DFT results

According to LDA on r²SCAN+rVV10 geometries, a slab model of the orthorhombic Pca21 Hf0.5Zr0.5O2 (010) surface (free-standing, 6 cation layers) (polar axis c, alternating Hf and Zr cation planes, 2×1 surface supercell, unpassivated, 1 Sr_Hf + 1 V_O per 53 Å² cell, dopants in the middle layers) (remark: not checked against measurements; includes a lasting rearrangement of the host; includes a rearrangement of a face) has a solution energy relative to rock-salt SrO and monoclinic HfO2 of -0.136 eV per Sr and a doping-induced change in vacuum-level offset (absolute value) of 1.16 eV.